{"compound": "TaNb5C3", "space_group": "Cm, monoclinic", "method": "AM05", "remark": "doubtful: it includes the strain energy of another functional's geometry", "ΔE_mix vs. P-31m Nb2C and P-31m Ta2C [meV per atom]": -1.167}